Computed values

r²SCAN+D3(BJ) run on 4Hc-tantalum diselenide, Hf replacing Ta (Hf(Ta)) (site 1 of 2), 1 in 16 (remark: doubtful: the cells may differ in a second way, such as a distortion that only some of them made, so their differences needn't come from the stated change) finished: ΔE_sub = -1.09 eV
PBEsol run on CaC6 [R-3m], Zr substituting for Ca, 1 in 8 (remark: doubtful) finished: ΔE_sub = 1.18 eV
PET-OMat-S (machine-learned potential) run on AgNCO [R-3], As substituting for N, 1 in 12 finished: ΔE_sub = 1.80 eV
PET-OMat-S (machine-learned potential) run on RbTlI2 [R3m], Hg substituting for Tl, 1 in 7 finished: ΔE_sub = 1.58 eV
rev-vdW-DF2 run on stannite CZTS, Hf replacing Sn (Hf(Sn)), 1 in 4 (remark: doubtful: it includes the strain energy of another functional's geometry) finished: ΔE_sub = -3.01 eV
PBEsol run on Ba3CaRh2O9 [P-3m1], Al substituting for Rh, 1 in 4 finished: ΔE_sub = -3.79 eV
r2SCAN run on niobium monoxide (NbO) [Pm-3m], Al replacing Nb (Al(Nb)), 1 in 12 finished: ΔE_sub = 0.89 eV
r²SCAN+rVV10+SOC run on ordered Sn0.25Ge0.3125Si0.4375 [P3m1], C replacing Si (C(Si)) (site 5 of 7), 1 in 21 (remark: doubtful) finished: ΔE_sub = 2.68 eV
MACE-MPA-0 (machine-learned potential) run on ScOsGe [P-62m], Si substituting for Ge (next to 6 Os and 3 Sc), 1 in 9 finished: ΔE_sub = -1.18 eV
PBEsol run on rubidium tetrafluoromanganate(II) (Rb2MnF4) [C2/m], Ni replacing Mn (Ni(Mn)), 1 in 4 (remark: doubtful: it relaxed to a cell whose proportions differ from the given one's by over 8%) finished: ΔE_sub = 1.64 eV
PBEsol run on BCr5Si3 [P63/mcm], Al replacing Si (Al(Si)), 1 in 12 finished: ΔE_sub = 0.90 eV
PET-OMat-S (machine-learned potential) run on HP3-silicon disulfide, Sn replacing Si (Sn(Si)), 1 in 16 finished: ΔE_sub = 0.97 eV
PBEsol run on IrSbTe [P213], Si replacing Sb (Si(Sb)), 1 in 8 (remark: doubtful) finished: ΔE_sub = 0.67 eV
r2SCAN run on Cs3F3O3Te [R3], Cl replacing F (Cl(F)), 1 in 9 finished: ΔE_sub = 2.05 eV
r2SCAN run on Al4As5Ga3P2 [R3m], Te replacing As (Te(As)) (site 1 of 5), 1 in 15 finished: ΔE_sub = 1.44 eV
SCAN run on Ge3Na2P3 [P-1], Mg replacing Na (Mg(Na)) (12-fold site), 1 in 8 (remark: doubtful: it includes the strain energy of another functional's geometry) finished: ΔE_sub = 1.41 eV